Task: estimate the BEEF-vdW result for La2AgCu (Fm-3m, no. 225).
Answer: density of states within about 0.2 eV of the Fermi level 1.114 states/eV per atom and mean Fermi velocity 3.208 10⁵ m/s

Task: estimate the HISS result for Ba2SiAl (R3m) (on the lattice of Ba2GaAl).
Answer: density of states within about 0.2 eV of the Fermi level 0.635 states/eV per atom and mean Fermi velocity 3.763 10⁵ m/s

Q: What does TASK give for SnTiMoS5Se (Cm, no. 8)?
A: The density of states within about 0.4 eV of the Fermi level is 0.406 states/eV per atom.

Task: estimate the r²SCAN result for InAl2GaAsBi3 (Pm, no. 6).
Answer: volume 31 Å³ per atom

Task: estimate the vdW-DF-cx result for Ir2AgAuSn8 (I4/mmm, no. 139) (under +4.5% shear between [001] and [100]).
Answer: density of states within about 0.4 eV of the Fermi level 0.443 states/eV per atom

Task: estimate the GGA-PBEsol result for La2IrNi2 (Immm, no. 71).
Answer: density of states within about 0.2 eV of the Fermi level 0.872 states/eV per atom, shear modulus (Hill average) 20.97 GPa, Young's modulus (Hill average) 59.10 GPa, Drude plasma energy (mean over directions) 3.586 eV, resistivity times mean free path, ρλ (mean over directions) 12.83 10⁻¹⁶ Ω m² and Poisson's ratio (Hill average) 0.409

Task: estimate the GGA-PBEsol result for HfZn3 (Pm-3m, no. 221) (remark: without LO-TO splitting).
Answer: top optical phonon 195 cm⁻¹

Task: estimate the PET-MAD-S 1.6 (machine-learned potential) result for Ge3S2Te (P-3m1).
Answer: shear modulus (Hill average) 38.30 GPa, Young's modulus (Hill average) 94.33 GPa, elastic constant C11 108.8 GPa, elastic constant C12 32.44 GPa, elastic constant C13 40.06 GPa and elastic constant C33 86.17 GPa

Task: estimate the GFN1-xTB (tight binding) result for Be4Te3O (P-43m).
Answer: volume 18 Å³ per atom

Task: estimate the r2SCANh+SOC result for NaZnCdGaO4 (I-4).
Answer: volume 13 Å³ per atom

Task: estimate the optPBE-vdW result for Mg2NiAu (Fm-3m, no. 225).
Answer: energy of formation -0.4 eV per atom

Task: estimate the r²SCAN result for Tl3InP2Sb2 (C2, no. 5).
Answer: mean distance from the Sb site to its 4 nearest neighbours 2.866 Å

Q: What does GGA-PBEsol give for MgAu3B (Pm-3m, no. 221)?
A: The density of states within about 0.2 eV of the Fermi level is 0.301 states/eV per atom, the elastic constant C11 is 239.2 GPa, the elastic constant C12 is 78.10 GPa, the elastic constant C44 is -4.38 GPa, the Drude plasma energy (mean over directions) is 6.119 eV and the resistivity times mean free path, ρλ (mean over directions) is 12.28 10⁻¹⁶ Ω m².

Q: What does r2SCANh give for AgBS2 (I-42d, no. 122)?
A: The volume is 16 Å³ per atom.

Task: estimate the TPSS result for V2NbMoSi4 (Pmm2).
Answer: density of states within about 0.2 eV of the Fermi level 0.615 states/eV per atom

Task: estimate the r2SCAN+D3(BJ) result for GeSiC2 (P-6m2) (at 4.5 GPa).
Answer: lowest optical phonon at the zone centre (negative if imaginary) 47.77 cm⁻¹, mean lattice thermal conductivity at 300 K 46.17 W/(m K), lattice thermal conductivity across the c axis at 300 K 66.44 W/(m K), lattice thermal conductivity along the c axis at 300 K 5.641 W/(m K) and mean lattice thermal conductivity at 300 K with a single isotope of each element 48.60 W/(m K)